Ba1 O3 Sr2 in P-3m1 by PBEsol → electron band mass 0.52 m0
LuOs2Si2 in I4/mmm by LDA → mean atomic volume 16 Å³ per atom
Mo1 Nb1 Ti1 Zn1 in P4mm by r²SCAN → density 7.836 g/cc, average distance from each atom to its closest neighbor 2.734 angstrom, unit-cell edge length a 3.260 angstrom, c-axis lattice parameter 6.023 angstrom, ⟨dNN⟩ (Zn site, 14-fold coordination) 2.947 angstrom
S2 Sc3 Se2 in C2/m, +3% biaxial strain in the (001) plane by HSE06 → mean density of states in a window of roughly ±0.2 eV centred on EF 0.246 states/eV per atom, energy relative to the unstrained structure 17.21 meV atom⁻¹, average in-plane normal stress (+ tensile, − compressive) 4.106 GPa